DFT results

amorphous Si0.6Hf0.4O1.22N0.52 on top of 4H-SiC / r2SCAN with hybrid band edges (remark: a learned potential made the glass; this method failed a lab check: barrier for electrons) / electron barrier height 1.306 eV
Ta5Si3 on AlGaN2(000-1) / r2SCAN with HSE06 band edges (remark: this method failed its lab check) / n-type Schottky barrier 1.57 eV / p-type Schottky barrier 2.61 eV
Mo(110)/ErAuSn(110) contact / r2SCAN+rVV10 with HSE06 band edges (remark: this method failed a lab check: a barrier's change between two metals on one substrate; 4f levels left out) / n-type Schottky barrier 0.11 eV / p-type Schottky barrier -0.09 eV
Ir(001) coating on La2SiO5(100) / r2SCAN+rVV10 with HSE06 band edges / n-type Schottky barrier 3.37 eV
Ti(10-11)/AlGa3N4(010) [wurtzite (11-20)] contact / r2SCAN+rVV10 with HSE06 band edges (remark: this method failed a lab check: a barrier's change between two metals on one substrate) / n-type Schottky barrier 0.86 eV / p-type Schottky barrier 2.87 eV
Fm-3m TiC(100) on R-3m LiRhO2(0001) / r2SCAN+rVV10 with HSE06 band edges (remark: this method failed a lab check: a barrier's change between two metals on one substrate) / n-type Schottky barrier 2.22 eV / p-type Schottky barrier 1.16 eV
ScIr on InAlAs2(110) / r2SCAN with HSE06 band edges (remark: this method failed its lab check) / n-type Schottky barrier 0.42 eV / p-type Schottky barrier 0.94 eV
substitutional Pt on the Ni site at the NiSi0.5Ge0.5(10-1)/Si0.5Ge0.5(111) interface, 1.88×10¹⁴/cm² / r²SCAN (remark: an idealized interface; this method failed its lab check) / Schottky barrier height for electrons, φBn 0.32 eV / SBH for holes 0.28 eV
Y2Au on BAs(001) / r2SCAN with HSE06 band edges (remark: this method failed its lab check) / n-type Schottky barrier 0.91 eV / p-type Schottky barrier 0.85 eV
VPt2 on CdZnTe2(001) / r2SCAN with HSE06 band edges (remark: this method failed its lab check) / n-type Schottky barrier 0.76 eV / p-type Schottky barrier 0.72 eV
amorphous Si0.7Al0.3O1.59N0.18 on monolayer MoS2 / r2SCAN with hybrid band edges (remark: a learned potential made the glass; this method failed its lab check) / electron barrier height 2.873 eV / hole barrier height 3.122 eV
ZrNi2Si2 on 3C-SiC(110) / r2SCAN with HSE06 band edges (remark: this method failed its lab check) / n-type Schottky barrier 0.56 eV / p-type Schottky barrier 1.66 eV
Mo(110) on SrO(001) (rock salt structure) / r2SCAN+rVV10 with HSE06 band edges / n-type Schottky barrier 1.29 eV
Rh(001) coating on zinc blende-structured BN(110) / r2SCAN+rVV10 with HSE06 band edges / n-type Schottky barrier 3.29 eV
PtTe2(0001)/RbTbS2(0001) contact / r2SCAN+rVV10 with HSE06 band edges (remark: this method failed a lab check: a barrier's change between two metals on one substrate; 4f levels left out) / n-type Schottky barrier 2.86 eV / p-type Schottky barrier 0.26 eV
Te_Si substitutional impurity at the NiSi2(111)∥Si(111) interface, type-B orientation, 1.95×10¹⁴/cm² / r²SCAN (remark: an idealized interface; this method failed its lab check) / Schottky barrier height for electrons, φBn 0.20 eV / SBH for holes 0.58 eV